Formula  Case  Theory  Remark  Energy of the pre-reaction complex relative to the gas-phase molecule and the bare glass [eV]
organosilicate glass (SiCOH) with 25% of its bridges as Si-CH$_{2}$-Si (Si$_{32}$C$_{16}$O$_{48}$H$_{32}$ model)  reaction Si-C + HCl → Si-Cl + H-C of one molecule with one Si-C bond, at one 1.85 Å bond picked as typical, with the attacked Si bonded to 2 O and 2 C, and the leaving C to 2 H and 2 Si at angles of 110°, 110° and 111° to the bond  PBE0-D3(BJ) on r2SCAN+rVV10 geometries  not checked against measurements; the glass is a bond-switching model  -0.51
hydrogenated amorphous silicon carbide (SiC:H) with 42% H (modelled as Si40C44H60)  reaction Si-H + H2O → Si-OH + H2 of one molecule with one Si-H bond, at one 1.48 Å bond picked as typical, with the attacked Si bonded to H at 1.48, C at 1.85, C at 1.87 and C at 1.89 Å, and the leaving H to 1 Si  rev-vdW-DF2 on r2SCAN+rVV10 geometries  not checked against measurements; the glass is a bond-switching model  -0.26
porous methylated silica glass (SiCOH) containing two CH3 groups per three Si (modeled by Si$_{27}$C$_{18}$O$_{45}$H$_{54}$)  reaction Si-CH3 + NH3 → Si-NH2 + CH4 of one molecule with one Si-CH3 bond, at one 1.84 Å bond picked for a low transition state, with the attacked Si bonded to 3 O and 1 C, and the leaving C to 3 H and 1 Si at angles of 109°, 112° and 112° to the bond  r2SCAN+rVV10  not checked against measurements; the glass is a bond-switching model  -0.29
Si$_{32}$P$_{4}$O$_{74}$ model of phosphosilicate glass with one phosphorus atom per eight silicon atoms  reaction Si-O + HCl → Si-Cl + H-O of one molecule with one Si-O bond, at one 1.61 Å bond picked as typical, with the attacked Si bonded to 4 O, and the leaving O to 2 Si at an angle of 158° to the bond  PBE0-D3(BJ) on r2SCAN+rVV10 geometries  not checked against measurements; the glass is a bond-switching model  -0.30
La$_{2}$Si$_{2}$O$_{7}$ in the amorphous state  reaction Si-O + H2O → Si-OH + H-O of one molecule with one Si-O bond, at one 1.62 Å bond picked for a low product, with the attacked Si bonded to 4 O, and the leaving O to 1 Si and 2 La at angles of 100° and 145° to the bond  rev-vdW-DF2 on r2SCAN+rVV10 geometries  not checked against measurements; a learned potential made the glass; other bonds change too; the search is unsure in glasses with a metal  -0.45
SiO$_{2}$ in the amorphous state  reaction Si-O + H2S → Si-SH + H-O of one molecule with one Si-O bond, at one 1.62 Å bond picked as typical, with the attacked Si bonded to 4 O, and the leaving O to 2 Si at an angle of 142° to the bond  rev-vdW-DF2 on r2SCAN+rVV10 geometries  not checked against measurements; a learned potential made the glass  -0.25
amorphous SiCN:H with a hydrogen content of 39 at.% (simulation cell Si$_{36}$N$_{22}$C$_{28}$H$_{54}$)  reaction Si-N + CH3OH → Si-OCH3 + H-N of one molecule with one Si-N bond, at one 1.75 Å bond picked for a low transition state, with the attacked Si bonded to 1 H and 3 N, and the leaving N to 3 Si at angles of 113° and 122° to the bond  PBE0-D3(BJ) on r2SCAN+rVV10 geometries  not checked against measurements; the glass is a bond-switching model  -0.57
borophosphosilicate glass with three B and two P to 14 Si (modelled as Si28B6P4O75)  reaction B-O + NH3 → B-NH2 + H-O of one molecule with one B-O bond, at one 1.36 Å bond picked for a low product, with the attacked B bonded to 3 O, and the leaving O to 1 B and 1 Si at an angle of 149° to the bond  r2SCAN on r2SCAN+rVV10 geometries  not checked against measurements; the glass is a bond-switching model  -0.69
amorphous SiO2 with one OH group to six Si (modelled as Si36O75H6)  reaction Si-OH + HF → Si-F + H2O of one molecule with one Si-OH bond, at one 1.61 Å bond picked as typical, with the attacked Si bonded to 4 O, and the leaving O to 1 H and 1 Si at an angle of 127° to the bond  rev-vdW-DF2 on r2SCAN+rVV10 geometries  not checked against measurements; the glass is a bond-switching model  -0.47
amorphous Si$_{44}$O$_{66}$ (SiOₓ, x = 1.5)  reaction Si-Si + NH3 → Si-NH2 + H-Si of one molecule with one Si-Si bond, at one 2.29 Å bond picked as typical, with the attacked Si bonded to 2 O and 2 Si, and the leaving Si to 1 O and 3 Si at angles of 101°, 104° and 110° to the bond  r2SCAN on r2SCAN+rVV10 geometries  not checked against measurements; the glass is a bond-switching model  -0.41
Si$_{30}$B$_{8}$O$_{72}$ glass (a borosilicate with cation ratio B:Si = 4:15)  reaction B-O + HF → B-F + H-O of one molecule with one B-O bond, at one 1.36 Å bond picked as typical, with the attacked B bonded to 3 O, and the leaving O to 1 B and 1 Si at an angle of 143° to the bond  PBE0-D3(BJ) on r2SCAN+rVV10 geometries  not checked against measurements; the glass is a bond-switching model  -0.29
hydrogenated amorphous silicon (a-Si:H) containing 10% hydrogen (H$_{12}$Si$_{108}$ supercell)  reaction Si-Si + H2O → Si-OH + H-Si of one molecule with one Si-Si bond, at one 2.34 Å bond picked as typical, with the attacked Si bonded to 4 Si, and the leaving Si to 4 Si at angles of 106°, 106° and 109° to the bond  PBE0-D3(BJ) on r2SCAN+rVV10 geometries  not checked against measurements; a learned potential made the glass; some cells of the glass have a lower form  0.97